{"formula": "CaCoGe2Mn", "sg": "I-4m2, No. 119", "case": "(1 0 0) slab, 3.9 Å film", "xc": "HSE06", "density of states N(E) averaged over approximately E_F ± 0.2 eV [states/eV per atom]": 0.249, "spin polarization near E_F [%]": 85.14, "largest local spin magnetic moment μ_spin [μ_B]": 4.073}
{"formula": "AgLa2Si3", "sg": "Fmmm, No. 69", "case": "neutral Ag-on-Si antisite defect (Ag_Si) (site 2 of 2), 24-atom cell", "xc": "N12", "density of states N(E) averaged over approximately E_F ± 0.4 eV [states/eV per atom]": 0.490}